Calculated properties

We ran r2SCAN+SOC on Cd substituting for Ca in Ca6YSe8 (I4/mmm) (1 in 12) (remark: doubtful: it includes the strain energy of another functional's geometry) and found that its energy of substitution is 3.5 eV.

We ran DFT-r2SCAN on substitutional N on the S site (N$_\text{S}$) (site 1 of 2) in In$_{3}$Se$_{2}$S$_{2}$ (R3m, rhombohedral) (1 out of 8) and found that its energy of substitution is 1.4 eV.

We ran DFT-r2SCAN on substitutional Ni on the Al site (Ni$_\text{Al}$) in LaYAl$_{2}$ (Fm$\bar{3}$m, cubic) (1 out of 16) (remark: doubtful) and found that its energy of substitution is 0.9 eV.

We ran DFT-r2SCAN on substitutional S on the O site (S$_\text{O}$) (site 3 of 4) in hexagonal YInO$_{3}$ (P6$_{3}$cm, hexagonal) (1 out of 18) and found that its energy of substitution is 3.7 eV.

When substitutional N on the S site (N$_\text{S}$) in Sc$_{4}$ZnS$_{2}$ (P2$_{1}$/m, monoclinic) (1 out of 8) is calculated with DFT-r2SCAN, the energy of substitution is 0.3 eV.

We ran DFT-r2SCAN on substitutional Nb on the Ti site (Nb$_\text{Ti}$) (site 2 of 2) in Ti$_{4}$SnPN$_{2}$ (P$\bar{6}$m2, hexagonal) (1 out of 16) and found that its energy of substitution is 1.1 eV.

We ran DFT-HSE06 on substitutional Cl on the S site (Cl$_\text{S}$) in ordered Mg$_{0.5}$Cd$_{0.5}$S$_{0.25}$Te$_{0.75}$ (Pm, monoclinic) (1 out of 4) (remark: doubtful: it includes the strain energy of another functional's geometry) and found that its energy of substitution is 1.2 eV.

We ran DFT-r2SCAN on substitutional Br on the Se site (Br$_\text{Se}$) (next to 1 Cu and 2 Sb) in BaCu$_{2}$Sb$_{2}$Se$_{6}$ (P$\bar{1}$, triclinic) (1 out of 18) (remark: doubtful) and found that its energy of substitution is -0.4 eV.

We ran PET-MAD-S 1.6 (machine-learned potential) on substitutional P on the Se site (P$_\text{Se}$) in RbPt$_{2}$Se$_{3}$ (R$\bar{3}$m, rhombohedral) (1 out of 12) and found that its energy of substitution is 0.6 eV.

We ran optB88-vdW on substitutional Cl on the O site (Cl$_\text{O}$) (3-fold site) in orthorhombic CuGeO$_{3}$ (Pmma, orthorhombic) (1 out of 24) (remark: not the ground state; doubtful: it includes the strain energy of another functional's geometry) and found that its energy of substitution is 0.8 eV.

We ran DFT-r2SCAN on substitutional Sr on the La site (Sr$_\text{La}$) (3-fold site) in La$_{7}$Pt$_{2}$Te$_{2}$ (Imm2, orthorhombic) (1 out of 21) and found that its energy of substitution is 0.2 eV.

We ran DFT-PBEsol on substitutional Cd on the In site (Cd$_\text{In}$) in Mg$_{6}$LaIn$_{2}$ (P4/mmm, tetragonal) (1 out of 8) and found that its energy of substitution is 0.2 eV.

When substitutional Si on the Te site (Si$_\text{Te}$) (3-fold site) in beta-As$_{2}$Te$_{3}$ (1 out of 21) is calculated with DFT-PBEsol (remark: doubtful: it includes the strain energy of another functional's geometry), the energy of substitution is 1.5 eV.

When substitutional Ta on the Rh site (Ta$_\text{Rh}$) in NbRh (P4/mmm, tetragonal) (1 out of 16) is calculated with MACE-MPA-0 (machine-learned potential), the energy of substitution is 1.5 eV.

We ran r2SCAN+rVV10 on substitutional Ni on the Co site (Ni$_\text{Co}$) (next to 8 Si) in VCo$_{3}$Si$_{5}$ (I$\bar{4}$m2, tetragonal) (1 out of 12) and found that its energy of substitution is -0.3 eV.

We ran BEEF-vdW on substitutional Al on the Si site (Al$_\text{Si}$) in V$_{3}$Mo$_{3}$Si$_{2}$ (R32, rhombohedral) (1 out of 8) and found that its energy of substitution is 0.9 eV.